Simulation summary

When the reaction [C4H11N]* + MoO2Cl2 → [C4H11N]·MoO2Cl2 at a full inhibitor layer of butylamine (bound by BuNH2 → C4H11N*; 1.7 per nm²) on a-Si₃N₄ slab terminated by NH₂ (4.3 nm⁻²) and NH (4.3 nm⁻²) (1.16 nm² cell, gas at 10 Pa) is calculated with transition-state theory on optB88-vdW//r2SCAN+rVV10 (remark: not checked against measurements; an unconfirmed saddle; its edge-sharing tetrahedra may be unusually reactive; one patch of a glass that a learned potential made; the slab has a lower form; with estimated vibrations), the log10(net TOF / s⁻¹) at 250 °C, without competing reactions is 3.3, the log10(net TOF / s⁻¹) at 400 °C, without competing reactions is 4.2 and the log10(net TOF / s⁻¹) at 550 °C, without competing reactions is 4.1. When the reaction [C6H5N]H* + Ru(dmpd)2 → [C6H5N]Ru(dmpd)* + Hdmpd (Ru(dmpd)2 = bis(2,4-dimethylpentadienyl)ruthenium) at a full inhibitor layer of aniline (bound by aniline → C6H6N* + ½ H2; 1.9 per nm²) on bare Ru(0001) (1.57 nm² cell, gas at 10 Pa) is calculated with transition-state theory on optB88-vdW//r2SCAN+rVV10 (remark: not checked against measurements; a spectator ligand has slipped on or left its metal; with estimated vibrations), the log10(net TOF / s⁻¹) at 150 °C, without competing reactions is -13.5, the log10(net TOF / s⁻¹) at 250 °C, without competing reactions is -11.5 and the log10(net TOF / s⁻¹) at 350 °C, without competing reactions is -10.0. We ran transition-state theory on HSE06-D3(BJ)//r2SCAN+rVV10 on the reaction O-[C4H12NSi]* + HfI4 → O-HfI3* + [C4H12NSi]I at a full inhibitor layer of bis(dimethylamino)dimethylsilane (bound by SiMe2(NMe2)2 + H* → SiC4H12N* + C2H7N; 2.1 per nm²), less one molecule per cell, on amorphous SiO₂ with 4.1 OH/nm² (1.45 nm² cell, gas at 10 Pa) (remark: not checked against measurements; one patch of a glass that a learned potential made; the reference layer relaxed to a lower form; the slab has a lower form; with estimated vibrations) and found that its log10(net TOF / s⁻¹) at 150 °C, without competing reactions is -8.9, its log10(net TOF / s⁻¹) at 250 °C, without competing reactions is -7.4 and its log10(net TOF / s⁻¹) at 350 °C, without competing reactions is -6.5. We ran transition-state theory on optB88-vdW//r2SCAN+rVV10 on the reaction [C4H9O3P]H* + Ru(EtCp)2 → [C4H9O3P]Ru(EtCp)* + EtCpH (Ru(EtCp)2 = bis(ethylcyclopentadienyl)ruthenium) at a full inhibitor layer of butylphosphonic acid (bound by BuPO3H2 → PC4H10O3* + ½ H2; 5.9 per nm²) on Mo(110) (clean surface) (1.54 nm² cell, gas at 10 Pa) (remark: not checked against measurements; a structure isn't fully relaxed; from a constrained structure, not a true saddle; the final products' energy is unknown; with estimated vibrations) and found that its log10(net TOF / s⁻¹) at 150 °C, without competing reactions is -85.6, its log10(net TOF / s⁻¹) at 250 °C, without competing reactions is -69.5 and its log10(net TOF / s⁻¹) at 350 °C, without competing reactions is -58.6.